{"formula": "ZrNbCN", "sg": "#51", "xc": "PBEsol+DMFT", "theoretical band-gap energy [eV]": 0.0}
{"formula": "WPt2Co", "sg": "#63", "xc": "PBEsol", "theoretical band-gap energy [eV]": 0.0}
{"formula": "LaYTa2O8", "sg": "#8", "case": "superlattice with a 2 + 2 repeat", "xc": "PBEsol", "theoretical band-gap energy [eV]": 3.4}
{"formula": "LiTlBr2Cl2", "sg": "#8", "case": "superlattice with a 1 + 1 repeat", "xc": "PBEsol", "theoretical band-gap energy [eV]": 1.3}